Computed values

At the PBEsol level, La4AgAu3 (Pm) shows a formation energy per atom of -0.66 eV/atom.
According to PET-OMat-S (machine-learned potential), Ti2TaFe (P4/mmm, tetragonal) has a formation energy per atom of -0.16 eV/atom.
According to PET-OMAD-S (machine-learned potential), Pb2GeSe4 (Ama2, orthorhombic) has a formation energy per atom of -0.39 eV/atom.
According to r2SCAN+rVV10, LaCoAl (Pbcm, orthorhombic) has a formation energy per atom of -0.26 eV/atom.
According to PBEsol, Cs2ZnSnTe2Se2 (C2, monoclinic) has a formation energy per atom of -0.71 eV/atom.
At the r2SCAN level, Ag2Sn3Se8 (C2/m, monoclinic) shows a formation energy per atom of -0.24 eV/atom.
At the PET-OMAD-S (machine-learned potential) level, Ti3Bi (I4/mcm, tetragonal) shows a formation energy per atom of -0.16 eV/atom.
At the MACE-MPA-0 (machine-learned potential) level, WV2MoSe8 (Cm, monoclinic) (remark: doubtful: it includes the strain energy of another functional's geometry) shows a formation energy per atom of -0.64 eV/atom.
According to r2SCAN+rVV10, Mn2Au4Pd3 (C2/m, monoclinic) (remark: not the ground state) has a formation energy per atom of -0.33 eV/atom.
According to TM, Y4AuAl3 (P4/mmm, tetragonal) (remark: doubtful: it includes the strain energy of another functional's geometry) has a formation energy per atom of -0.50 eV/atom.
At the r2SCAN level, Cu2Hg4Al2TeSe7 (Pm, monoclinic) shows a formation energy per atom of -0.46 eV/atom.
At the OFR2 level, Zn2CdHgSe4 (I-42m) (remark: doubtful: it includes the strain energy of another functional's geometry) shows a formation energy per atom of -0.58 eV/atom.
At the PBEsol level, Nb2Rh (I4/mcm, tetragonal) shows a formation energy per atom of -0.26 eV/atom.
At the r2SCAN level, Al4TiGeO10 (Amm2) shows a formation energy per atom of -3.00 eV/atom.
At the r2SCAN+rVV10 level, Rb2NaMnF6 (I4/mmm, tetragonal) (remark: doubtful: it includes the strain energy of another functional's geometry) shows a formation energy per atom of -3.09 eV/atom.
At the r2SCAN level, TiTaAl2C4 (C2/m, monoclinic) shows a formation energy per atom of -0.27 eV/atom.
At the r2SCAN level, Ta3W2Mo (P4/mmm) shows a formation energy per atom of -0.13 eV/atom.
According to PBEsol, Ba2MnCrP4O14 (P1, triclinic) has a formation energy per atom of -2.45 eV/atom.
At the LDA level, Cs2KRbCa4Bi4 (I4mm) shows a formation energy per atom of -0.79 eV/atom.
At the r2SCAN+D3(BJ) level, CaPdAgSi2 (I-4m2, tetragonal) shows a formation energy per atom of -0.55 eV/atom.
According to r2SCAN+D3(BJ)-ATM, ScAsS (P4/nmm, tetragonal) has a formation energy per atom of -1.60 eV/atom.
According to r2SCAN+D3(BJ), Ge2PtS2Te2 (C2/m, monoclinic) has a formation energy per atom of -0.33 eV/atom.
According to PBEsol, IrRh2Co5 (C222_1, orthorhombic) has a formation energy per atom of 0.06 eV/atom.
According to MACE-MPA-0 (machine-learned potential), PtAg5 (P4/mmm, tetragonal) has a formation energy per atom of 0.00 eV/atom.
At the r2SCAN+D3(BJ) level, Sc5Bi3O4S8 (Imm2) shows a formation energy per atom of -1.95 eV/atom.
According to optB88-vdW, Nb2Ni7 (C2/m, monoclinic) (remark: doubtful: it includes the strain energy of another functional's geometry) has a formation energy per atom of -0.27 eV/atom.
At the r2SCAN level, AuCd-type MoPt shows a formation energy per atom of -0.35 eV/atom.
At the PBEsol level, Ca3V2O8 (C2/m, monoclinic) shows a formation energy per atom of -2.92 eV/atom. In the lab, Ca3V2O8 (R3c) shows a formation enthalpy of -3782.5 kJ/mol (298 K).
At the HSE06 level, Ba2SnSiGe2 (Pc, monoclinic) (remark: doubtful: it includes the strain energy of another functional's geometry) shows a formation energy per atom of -0.50 eV/atom.
According to PET-OMat-S (machine-learned potential), CrPt5 (Cmmm) has a formation energy per atom of -0.19 eV/atom.
At the PBEsol level, Ru5Ni6Co (Immm, orthorhombic) shows a formation energy per atom of 0.16 eV/atom.
At the MACE-MPA-0 (machine-learned potential) level, CoNiCuAl3 (P4mm, tetragonal) shows a formation energy per atom of -0.49 eV/atom.